Computed values

Crystal & Symmetry & System & Method & Remark & Result \\
\hline
the reaction NH3* + I* → NH2* + HI* on Cu(111) & - & - & optB88-vdW//rev-vdW-DF2 & not checked against measurements & surface reaction energy ΔE, each adsorbate in its own cell 2.11 eV \\
Al$_{3}$YN$_{4}$ & Cm & Ge on the Al site (Ge$_\text{Al}$), an ordered alloy, on the 2a site with 4 N neighbours at a mean 1.96 Å & DD-RSH-CAM & this method missed its lab check & (-1/+1) defect level above the top of the valence band 3.39 eV; (-1/+1) defect level below the bottom of the conduction band 0.88 eV \\
gas-phase dissociative attachment (e + SiH$_{2}$(OH$_{2}$) → H$_{2}$O + SiH$_{2}$⁻) & - & - & B2GP-PLYP-D3(BJ)//ωB97X-D3(BJ) & not checked against measurements & thermodynamic energy threshold E$_{thr}$ at 0 K -0.47 eV \\
the gas-phase dissociation HfF4(NCMe) → HfF4 + MeCN & - & NCMe: acetonitrile & B2GP-PLYP-D3(BJ)//ωB97X-D3(BJ) & not checked against measurements & D_0 0.87 eV \\
rearranged form of amorphous SiO2 with F & - & one impact of a neutral 50 eV Ar atom, incident along the normal, aimed at a point 0.1 Å from the middle of the widest gap between the top atoms, on a line that passes 1.84 Å from F 0.5 Å below the top and 1.56 Å from O 1.2 Å below the top, slab at 0 K, depths below the host's highest atom, negative above it & r2SCAN molecular dynamics & one trajectory, not a mean; a learned potential made the glass & projectile depth at 0.8 fs -2.16 Å; projectile depth at 5 fs -1.51 Å; projectile depth at 9.2 fs -0.87 Å; projectile depth at 13.5 fs -0.22 Å; projectile depth at 17.9 fs 0.43 Å; projectile depth at 22.5 fs 1.06 Å \\
the gas-phase dissociative electron attachment e⁻ + Ru(CO)2(PH3) → Ru(CO)(PH3)⁻ + CO & - & - & ωB97M-V//ωB97X-D3(BJ) & not checked against measurements & thermodynamic energy threshold E$_{thr}$ at 0 K 0.84 eV \\
MnP-type nickel monosilicide & Pnma & (001) top surface, current in that plane and perpendicular to [010], single crystal with fully diffuse surfaces & r2SCAN + a Boltzmann size-effect model & not checked against measurements; its bulk resistivity comes from a calculation that missed its lab check & resistivity of a 5 nm wide square wire at 295 K 20.7 μΩ cm; resistivity of a 10 nm wide square wire at 295 K 15.2 μΩ cm; resistivity of a 20 nm wide square wire at 295 K 12.1 μΩ cm \\
the gas-phase dissociative ionization e⁻ + HSCH2CH2SH → CH2CH2SH + SH⁺ + 2 e⁻ & - & parent molecule: 1,2-ethanedithiol & ωB97M-V//ωB97X-D3(BJ) & not checked against measurements & thermodynamic energy threshold E$_{thr}$ at 0 K 13.53 eV \\